{"compound": "Y2CdZrO6", "space_group": "P21/c", "system": "+3% uniaxial strain along [100]", "method": "HSE06@PBE", "calculated VBM–CBM gap [eV]": 3.27}
{"compound": "Na4Br3Cl", "space_group": "Pm-3m", "system": "+2% biaxial strain in the (001) plane, other dimensions held", "method": "HSE06@PBE", "calculated VBM–CBM gap [eV]": 5.42}
{"compound": "NiPd", "space_group": "P-3m1, trigonal", "system": "-1.5% uniaxial strain along [11-20], other dimensions held", "method": "DFT-PBE", "average nearest-neighbour interatomic distance [angstrom]": 2.541, "smallest first-neighbour distance of palladium [angstrom]": 2.622, "longest Pd bond length in the first coordination shell [angstrom]": 2.839}
{"compound": "Ag3Al2Cu3", "space_group": "R-3m, rhombohedral", "method": "PET-OMat-S (machine-learned potential)", "mean atomic volume [A^3/atom]": 14.8}
{"compound": "Hf3Ti3C4", "space_group": "P3m1", "system": "at 12 GPa", "method": "DFT-r2SCAN", "relative volume variation [%]": -6.848}
{"compound": "HfZrTaN3", "space_group": "P3m1", "method": "DFT-PBE", "mean atomic volume [A^3/atom]": 11.5}
{"compound": "Cd6SSe2Te3", "space_group": "P3m1, trigonal", "method": "Stillinger-Weber (force field)", "isotropic shear modulus μ (Hill approximation) [GPa]": 24.87, "modulus of elasticity (Hill average) [GPa]": 63.63, "second-order elastic constant C11 [GPa]": 82.11, "second-order elastic constant C12 [GPa]": 31.32, "second-order elastic constant C13 [GPa]": 29.13, "second-order elastic constant C33 [GPa]": 88.83}
{"compound": "InN3Sc2", "space_group": "C2/m, monoclinic", "method": "DFT (LDA)", "remark": "doubtful: it includes the strain energy of another functional's geometry", "enthalpy of formation [eV/atom]": -1.57}
{"compound": "GeSi7", "space_group": "Cmm2, orthorhombic", "system": "at 3 GPa", "method": "GFN1-xTB (tight binding)", "mean atomic volume [A^3/atom]": 22.6}
{"compound": "Li5V4O8", "space_group": "F-43m", "method": "PW91", "remark": "not the ground state; doubtful: it includes the strain energy of another functional's geometry", "enthalpy of formation [eV/atom]": -2.09}
{"compound": "HfTaSe4", "system": "sheet", "method": "DFT-PBE", "workfunction [eV]": 4.82}
{"compound": "SSeZn2", "space_group": "P3m1, trigonal", "system": "+2% biaxial strain in the (0001) plane", "method": "DFT-PBEsol", "mean atomic volume [A^3/atom]": 21.4}
{"compound": "CGaGeTa", "space_group": "P3m1, trigonal", "system": "+2% biaxial strain in the (0001) plane", "method": "SevenNet-0 (machine-learned potential)", "remark": "doubtful: it relaxed to a cell whose proportions differ from the given one's by over 8%", "ΔE vs. the undeformed cell [meV atom⁻¹]": 4.683, "average in-plane normal stress (+ tensile, − compressive) [GPa]": 2.202}
{"compound": "Cs2Pt", "space_group": "P63/mmc, hexagonal", "method": "PBEsol0", "calculated E_g^dir [eV]": 3.291}
{"compound": "MoS2Se6W3", "space_group": "Pm, monoclinic", "system": "-1.5% uniaxial strain along [010]", "method": "GFN1-xTB (tight binding)", "ΔE vs. the undeformed cell [meV atom⁻¹]": 2.276, "uniaxial stress (tension positive) [GPa]": -2.693}
{"compound": "MnFe3B4", "space_group": "Pm", "system": "-2% biaxial strain in the (001) plane", "method": "DFT-r2SCAN", "calculated VBM–CBM gap [eV]": 0.00}
{"compound": "MoS3", "system": "sheet, +1% biaxial strain in its plane", "method": "DFT (LDA)", "conduction band minimum below the vacuum level [eV]": 5.75}
{"compound": "HfSe8Sn2Zr", "system": "nanosheet, +2.4% uniaxial strain along a shortest lattice vector", "method": "optB88-vdW", "ΔE vs. the undeformed cell [meV atom⁻¹]": 3.969, "uniaxial stress (tension positive) [N/m]": 1.145}
{"compound": "Ga3Se4Te2Tl3", "system": "nanosheet", "method": "HSE06@PBE", "remark": "doubtful", "VBM depth below vacuum [eV]": 6.10}
{"compound": "CuLaOTe", "space_group": "P4/nmm, tetragonal", "method": "DFT-PBEsol", "remark": "without LO-TO splitting", "ω_max(Γ) [cm^-1]": 403}
{"compound": "OV", "space_group": "Pm-3m, cubic", "system": "on the lattice of NbO", "method": "MACE-MPA-0 (machine-learned potential)", "bulk modulus K [GPa]": 115}
{"compound": "Ga2InN3", "space_group": "Cm, monoclinic", "method": "PBE+D3", "CBM effective mass [m₀]": 0.09}
{"compound": "GeO8Si3", "space_group": "Pmmm, orthorhombic", "system": "-1% uniaxial strain along [001]", "method": "DFT-PBE", "directional harmonic mean hole mass ⟨1/m_h*⟩⁻¹ [m₀]": 1.293, "ΔE vs. the undeformed cell [meV atom⁻¹]": 1.241, "uniaxial stress (tension positive) [GPa]": -4.698}
{"compound": "Hf3O8Zr", "space_group": "P1, triclinic", "system": "P1 order with 41% unlike pairs", "method": "MACE-MPA-0 (machine-learned potential)", "E_rel (reference: P1 ordering, 50% unlike pairs) [meV atom⁻¹]": 0.222}